Simulation summary

| Compound | Space group | System | Functional | Remark | Result |
|---|---|---|---|---|---|
| (010)-oriented orthorhombic ordered Ge0.5Si0.5O2 surface | Cmmm, orthorhombic | thickness t = 6.1 Å | PET-OMat-S (machine-learned potential) | - | surface energy 0.69 J/m² |
| (010)-oriented D011 Al3Ni surface | - | thickness t = 3.7 Å | optB88-vdW | doubtful: it includes the strain energy of another functional's geometry | surface energy 1.71 J/m² |
| (110)-oriented tetragonal Ti2ZrN2O surface | I4mm, tetragonal | thickness t = 8.7 Å | PBE+U | - | density of states within about 0.2 eV of the Fermi level 0.467 states/eV per atom |
| monoclinic Al9NbTi2 | C2/m, monoclinic | gallium atom occupying an aluminum lattice site (site 1 of 4), 1 in every 18 substituted | PET-OMat-S (machine-learned potential) | - | substitution energy 0.01 eV |
| Na4Zn2SnGeO8 | P-1 | - | LDA | doubtful | hole mass (harmonic mean over directions) 1.944 m_e |
| MnFe2Co2 | C2/m | (001) surface, 8.9 Å film | PBEsol | - | net moment 2.19 μB per atom |
| (001)-oriented α-cristobalite GeO2 surface | - | thickness t = 10.8 Å | PBE | doubtful: it includes the strain energy of another functional's geometry | surface energy 1.37 J/m² |
| trigonal ordered InAs0.5P0.5 | P3m1, trigonal | - | r2SCAN+rVV10 | - | calculated band gap 0.50 eV |
| (100)-oriented monoclinic MoAs2 surface | C2/m, monoclinic | thickness t = 7.9 Å | r²SCAN | doubtful: it includes the strain energy of another functional's geometry | surface energy 1.22 J/m² |
| trigonal Al5GaN6 | P31m, trigonal | - | PBEsol | - | shear modulus (Hill average) 117.5 GPa; Young's modulus (Hill average) 294.8 GPa; elastic constant C11 374.2 GPa; elastic constant C12 135.4 GPa |
| Ga2O3 | - | film with its surfaces parallel to the (0001) planes, slab thickness of about 9 Å | PBEsol | - | ionization potential 6.95 eV |
| Al6As5P | Cm | - | PBE+D3 | doubtful: it includes the strain energy of another functional's geometry | energy of formation -0.50 eV per atom |